Within EV93, Pb₂SnSTe₂ (#8) is found to have a calculated band gap Eg of 0.5 eV.